Calculations on a free-standing [110] NW (diameter 1.04 nm) of Mo in Im-3m (24 atoms per period) with r2SCAN (remark: this method missed its lab check on elements' work functions; magnetic here, unlike the bulk, perhaps spuriously) yield a work function of 4.11 eV.
With rev-vdW-DF2, we obtain for an adlayer of CH3O on Si-terminated TiSi(210) (axes b < c < a) (0.97 nm² cell) (remark: the surface itself rearranges; at best metastable in rev-vdW-DF2) a work function Φ at 12.3 nm⁻² of 2.17 eV and a q_Bader per adsorbate (average, 12.3 nm⁻²) of -0.81 e.
Calculations on an epitaxial Nb film lattice-matched in plane to bare W-terminated WC(0001) (1 ML coverage) with r2SCAN+rVV10 yield a work function of 4.78 eV, a shortest adlayer–W(substrate) interatomic distance, first adlayer of 2.76 Å, an atoms-in-molecules (AIM) charge per atom of the first layer of 0.16 e, an absolute value of the Hirshfeld-projected spin moment per atom, top layer of 0.00 μ_B and a surface-layer d-band centre with respect to the Fermi level of 0.77 eV.
Calculations on a free-standing (100) slab, 0.72 nm thick, of NiAl in Pm-3m (5 atomic planes, Al termination on each side, ordered F adsorption on the top surface at 6.1 atoms nm⁻²) with RPBE on rescaled r2SCAN geometries (remark: this method missed its lab check on elements' work functions) yield a WF (avg. of top and bottom faces) of 4.83 eV.
Calculations on AlCl/Pt(111) (simulation cell of 1.29 nm² in the surface plane) with rev-vdW-DF2 yield a work function Φ at 6.2 nm⁻² of 5.23 eV, a q_Bader per adsorbate (average, 6.2 nm⁻²) of 1.32 e, a work function Φ at 7.8 nm⁻² of 5.15 eV, a q_Bader per adsorbate (average, 7.8 nm⁻²) of 1.32 e, a work function Φ at 10.9 nm⁻² of 4.39 eV and a q_Bader per adsorbate (average, 10.9 nm⁻²) of 1.30 e.
With PBEsol on rescaled r2SCAN geometries, we obtain for a free-standing (100) slab, 1.15 nm thick, of ZrN in Fm-3m (5-atomic-layer-thick film) (remark: this method missed its lab check on elements' work functions) a work function of 2.39 eV.
With rev-vdW-DF2, we obtain for CH3C-covered Ni/Si-terminated NiSi(111) (simulation cell of 1.16 nm² in the surface plane) (remark: the surface itself rearranges) a work function Φ at 6.9 nm⁻² of 3.80 eV, a q_Bader per adsorbate (average, 6.9 nm⁻²) of -1.63 e, a work function Φ at 8.6 nm⁻² of 3.69 eV, a q_Bader per adsorbate (average, 8.6 nm⁻²) of -1.65 e, a work function Φ at 9.5 nm⁻² of 3.69 eV and a q_Bader per adsorbate (average, 9.5 nm⁻²) of -1.63 e.
Calculations on CH-covered Al/Rh-terminated RhAl(110) (simulation cell of 1.01 nm² in the surface plane) with rev-vdW-DF2 yield a work function Φ at 1.0 nm⁻² of 4.95 eV, a q_Bader per adsorbate (average, 1.0 nm⁻²) of -1.43 e, a work function Φ at 4.0 nm⁻² of 4.77 eV, a q_Bader per adsorbate (average, 4.0 nm⁻²) of -1.44 e, a work function Φ at 5.9 nm⁻² of 4.62 eV and a q_Bader per adsorbate (average, 5.9 nm⁻²) of -1.20 e.